{"formula": "β-Si3N4(0001) with 6.0 NH2 and 6.0 NH per nm²", "case": "reaction N-H* + Zr(OMe)4 → N-Zr(OMe)3* + MeOH (first ligand exchange), 1.50 nm² cell", "xc": "HSE06-D3(BJ)//r²SCAN+rVV10", "E_LUMO of the reacted slab vs. vacuum (any gas-phase product removed) [eV]": -0.78}